DFT results

1. ZrPrGe (I4/mmm, #139), (0 0 1) slab: RPBE (remark: on (001), nearest to Pr) final-state energy E_FS for NH3 dissociation (adjacent fragments, RPBE) -0.91 eV
2. LaSrSb (I4/mmm, #139), (0 0 1) slab: RPBE (remark: on (001), nearest to Sr) final-state energy E_FS for NH3 dissociation (adjacent fragments, RPBE) -0.46 eV